aqueous-phase conversion of [Au(C3H3O4)(OH)]⁻ to [Au(C3H2O4)(OH)]²⁻ with release of H⁺, ligand, in any protonation state: malonate; ωB97M-V/SMD//B3LYP-D4 with 12 explicit outer waters (remark: this method missed its lab check; the method's mean absolute error on like measurements is 1.6 log units); pKa at 25 °C 2.7; standard Gibbs energy of reaction at 25 °C 15.7 kJ/mol
aqueous equilibrium [Ce(C10H12N2O8)(H2O)2]⁻ ⇌ [Ce(C10H12N2O8)(OH)]²⁻ + H2O + H⁺, ligand, in any protonation state: ethylenediaminetetraacetate; PBE0-D3(BJ)/SMD//B3LYP-D4 with no outer waters and a literature proton hydration energy (remark: the same calculation in ωB97M-V/SMD missed its lab check; the method's mean absolute error on like measurements is 4.1 log units); pKa at 25 °C 13.7
deprotonation of [Cd(C2O4)(H2O)4] to [Cd(C2O4)(OH)(H2O)3]⁻ and H⁺ in aqueous solution, ligand, in any protonation state: oxalate; PBE0-D3(BJ)/SMD//B3LYP-D4 with 12 explicit outer waters (remark: the same calculation in ωB97M-V/SMD missed its lab check; the method's mean absolute error on like measurements is 2.2 log units); pKa at 25 °C 10.1
acid ionization of [Ce(HO2)(H2O)7]³⁺ in water to H⁺ and the conjugate base [Ce(O2)(H2O)7]²⁺, ligand, in any protonation state: peroxide; PBE0-D3(BJ)/SMD//B3LYP-D4 with no outer waters and a literature proton hydration energy (remark: the same calculation in ωB97M-V/SMD missed its lab check; the method's mean absolute error on like measurements is 4.1 log units); pKa at 25 °C -5.1
aqueous equilibrium [As(C2H4NO2)(OH)5]⁻ ⇌ [AsO3(C2H4NO2)]²⁻ + 2 H2O + H⁺, ligand, in any protonation state: glycinate; ωB97M-V/SMD//B3LYP-D4 with no outer waters and a literature proton hydration energy (remark: this method missed its lab check; the method's mean absolute error on like measurements is 4.1 log units); pKa at 25 °C 7.9; standard Gibbs energy of reaction at 25 °C 45.4 kJ/mol
protolytic equilibrium [Ti(C3H3O4)2(OH)2(H2O)] ⇌ H⁺ + [Ti(C3H2O4)2(OH)(H2O)]⁻ + H2O in aqueous medium, ligand, in any protonation state: malonate; PBE0-D3(BJ)/SMD//B3LYP-D4 with no outer waters and a literature proton hydration energy (remark: the same calculation in ωB97M-V/SMD missed its lab check; the method's mean absolute error on like measurements is 4.1 log units); pKa at 25 °C -3.4
the aqueous equilibrium [Zn(CH2N5)(H2O)5]⁺ ⇌ [Zn(CH2N5)(OH)(H2O)3] + H2O + H⁺, ligand, in any protonation state: 5-aminotetrazolate; PBE0-D3(BJ)/SMD//B3LYP-D4 with 12 explicit outer waters (remark: the same calculation in ωB97M-V/SMD missed its lab check; the method's mean absolute error on like measurements is 2.2 log units); pKa at 25 °C 3.8
ionization equilibrium [Ca(C2H6O7P2)(H2O)5] + H2O ⇌ H⁺ + [Ca(C2H5O7P2)(H2O)6]⁻ in water, ligand, in any protonation state: 1-hydroxyethane-1,1-diphosphonate; LC-ωPBE-D3(BJ)/SMD//B3LYP-D4 with no outer waters and a literature proton hydration energy (remark: the same calculation in ωB97M-V/SMD missed its lab check; the method's mean absolute error on like measurements is 4.1 log units); pKa at 25 °C 12.0
the aqueous equilibrium [Ce(NO3)(H2O)8]³⁺ ⇌ [Ce(NO3)(OH)(H2O)6]²⁺ + H2O + H⁺, ligand, in any protonation state: nitrate; r²SCAN-D4/SMD//B3LYP-D4 with 12 explicit outer waters (remark: the same calculation in ωB97M-V/SMD missed its lab check; the method's mean absolute error on like measurements is 2.6 log units); pKa at 25 °C -6.3
aqueous-phase conversion of [Fe(NO3)(H2O)5]⁺ to [Fe(NO3)(OH)(H2O)4] with release of H⁺, ligand, in any protonation state: nitrate; ωB97M-V/C-PCM//B3LYP-D4 with no outer waters and a literature proton hydration energy (remark: the same calculation in ωB97M-V/SMD missed its lab check); pKa at 25 °C 7.4
the aqueous equilibrium [Co(C4H5O6)(H2O)4]²⁺ ⇌ [Co(C4H4O6)(H2O)4]⁺ + H⁺, ligand, in any protonation state: L-tartrate; PBE0-D3(BJ)/SMD//B3LYP-D4 with no outer waters and a literature proton hydration energy (remark: the same calculation in ωB97M-V/SMD missed its lab check; the method's mean absolute error on like measurements is 4.1 log units); pKa at 25 °C -6.8
the aqueous equilibrium [Sr(C2H3O2)(H2O)8]⁺ ⇌ [Sr(C2H3O2)(OH)(H2O)6] + H2O + H⁺, ligand, in any protonation state: acetate; ωB97M-V/SMD//B3LYP-D4 with no outer waters and a literature proton hydration energy (remark: this method missed its lab check; the method's mean absolute error on like measurements is 4.1 log units); pKa at 25 °C 15.1; standard Gibbs energy of reaction at 25 °C 86.2 kJ/mol